Calculated properties

| compound | space group | system | functional | remark | result |
|---|---|---|---|---|---|
| In3AlAs4 | P-43m | interstitial Ti, an ordered alloy | r²SCAN+rVV10 with HSE06 band edges | a lower state may be missing; spin-orbit coupling matters here, and is left out; less sure for a partly filled d or f shell; a charge may not be stable | (+3/+2) defect level above the top of the valence band 0.50 eV; (+3/+2) defect level below the bottom of the conduction band 0.54 eV; (+2/+1) defect level above the top of the valence band 0.68 eV; (+2/+1) defect level below the bottom of the conduction band 0.36 eV |
| α-Si3N4 | - | hafnium-on-silicon substitution (HfSi), Wyckoff position 6c, coordinated by 4 N at an average distance of 1.74 Å | DD-RSH-CAM | spin-orbit coupling matters here, and is left out; less sure for a partly filled d or f shell | acceptor ionization energy (0/-1) 5.94 eV; (0/-1) defect level below the bottom of the conduction band 1.31 eV |
| wurtzite ZnO | P63mc | Hf on Zn's site | r²SCAN with HSE06 band edges + a hydrogenic model with r²SCAN's band mass | spin-orbit coupling matters here, and is left out; less sure for a partly filled d or f shell; the host's gap may be too narrow | (+2/+1) defect level above the top of the valence band 2.41 eV; (+2/+1) defect level below the bottom of the conduction band 0.13 eV; (+1/0) defect level above the top of the valence band 2.51 eV; donor ionization energy (+1/0) 0.03 eV |
| monoclinic HfO2 | - | indium-on-hafnium substitution paired with an oxygen vacancy (InHf–VO), O site, CN = 3 (Hf), d_avg = 2.08 Å, M = 0 μB (q = +1), 1 μB (q = 0) | HISS | one charge is never the lowest (negative U); this method missed its lab check | (+1/0) defect level above the top of the valence band 4.47 eV; donor ionization energy (+1/0) 2.11 eV |
| alpha-quartz SiO2 | - | yttrium-on-silicon substitution (YSi), spin state with total moment 1 μB for defect charge 0 and 0 μB for defect charge -1 | HSE06 | it has rearranged away from the named sites | acceptor ionization energy (0/-1) 1.57 eV; (0/-1) defect level below the bottom of the conduction band 6.25 eV |
| InGaZnO4 | P2/m | hafnium-on-indium substitution paired with an oxygen self-interstitial (Hf_In–O_i), ordered cation distribution, stable (not metastable) configuration for each charge state | DD-r²SCAN | not checked against measurements | (+2/+1) defect level above the top of the valence band 1.00 eV; pressure coefficient of the (+2/+1) transition level relative to the valence band maximum -30 meV/GPa; pressure coefficient of EC − ε(+2/+1) 53 meV/GPa |
| hexagonal La2O3 | P-3m1 | manganese-on-lanthanum substitution (MnLa), spin state with total moment 4 μB for defect charge 0 and 5 μB for defect charge -1 | HISS | this method missed its lab check | acceptor ionization energy (0/-1) 2.57 eV; (0/-1) defect level below the bottom of the conduction band 3.32 eV |
| wurtzite InN | P6_3mc | interstitial molybdenum (Mo_i) | DD-RSH-CAM | an unsure finite-size correction; a lower state may be missing; the guest may have taken a host atom's site; less sure for a partly filled d or f shell; a charge may not be stable; this method missed its lab check | (+6/+5) defect level above the top of the valence band 0.16 eV; (+6/+5) defect level below the bottom of the conduction band 0.52 eV |